DFT results

formula  symmetry  case  theory  remark  defect formation enthalpy ΔHf [eV]
InGa3Se4Te2  Cm  neutral F interstitial, 30-atom cell, from the pure elements  WC  doubtful: it includes the strain energy of another functional's geometry  -2.12
Hf2Ti2Al3  Cmmm, no. 65  neutral aluminum-on-hafnium antisite defect, pure-element reservoirs, 28-atom supercell  vdW-DF-cx  doubtful: it includes the strain energy of another functional's geometry  0.73
TiSnS2Se2  P3m1, no. 156  neutral sulfur vacancy (site 3 of 4), pure-element reservoirs, 48-atom supercell  HSE06+D3(BJ)  doubtful: it includes the strain energy of another functional's geometry  3.01
Ta2Pd9Ni  P4/mmm, no. 123  neutral tantalum-on-nickel antisite defect, pure-element reservoirs, 48-atom supercell  r2SCAN+rVV10  doubtful: it includes the strain energy of another functional's geometry  -0.84
AgCu2Zn3  P4/mmm, no. 123  neutral silver-on-zinc antisite defect (14-fold site), pure-element reservoirs, 24-atom supercell  HSE06  doubtful: it includes the strain energy of another functional's geometry  0.59
RhNi3Ge4  Pm, no. 6  neutral rhodium vacancy, pure-element reservoirs, 32-atom supercell  rev-vdW-DF2  doubtful: it includes the strain energy of another functional's geometry  1.46
PdAg2F5  P-1, no. 2  neutral silver vacancy, pure-element reservoirs, 32-atom supercell  LDA  doubtful: it includes the strain energy of another functional's geometry  0.36
TaNb2WCo8  P3m1, no. 156  neutral niobium vacancy (next to 12 Co, 1 Nb and 3 Ta), pure-element reservoirs, 36-atom supercell  r2SCAN+rVV10  doubtful: the cells may be in different spin or electronic states, so their differences needn't come from the stated change  -0.47
CaTl2Br4  P-1, no. 2  neutral interstitial hydrogen, pure-element reservoirs, 35-atom supercell  r²SCAN  doubtful: it includes the strain energy of another functional's geometry  2.98
TiNiGe  P4/nmm  neutral Ni vacancy, 24-atom cell, from the pure elements  r2SCAN+rVV10  -  1.42
HfZrAu2  P4mm  neutral Hf vacancy, 32-atom cell, from the pure elements  r²SCAN  -  3.28
Pb6SnSSe6  Cm, no. 8  neutral selenium vacancy (site 2 of 6), pure-element reservoirs, 42-atom supercell  r2SCAN+rVV10  doubtful: it includes the strain energy of another functional's geometry  2.68